First-principles data

clean copper (111) surface, reaction Ru(EtCp)2 → C14H17Ru* + H* (by C-H scission; Ru(EtCp)2 = bis(ethylcyclopentadienyl)ruthenium) at a full inhibitor layer of p-toluidine (bound by toluidine → C7H8N* + ½ H2; 4.0 per nm²), less one molecule per cell,, 1.48 nm² cell | r²SCAN+rVV10 (remark: an unconfirmed saddle; the inhibitors move aside, over an unknown barrier) | atoms-in-molecules (AIM) charge of the reacting C atom at the transition state -0.27 e | atoms-in-molecules (AIM) charge of the reacting H atom at the transition state -0.01 e